Calculated properties

[GW (G0W0 from PBE)] tetragonal barium metatitanate (space group P4mm), on the lattice of PbTiO3: calculated VBM–CBM gap = 3.55 eV [experiment: BaTiO3 (P4mm): band gap = 3.3 eV (n-type)]